With HSE, we obtain for the (11-20) surface of BeZnS2 (space group R3m) (9.0 Å film) a calculated smallest direct gap of 4.173 eV.

With revTPSS, we obtain for Mo$_{2}$Ta$_{4}$SiCN$_{4}$ (space group Imm2, No. 44) (remark: doubtful: it includes the strain energy of another functional's geometry) an energy of formation of -0.5 eV per atom.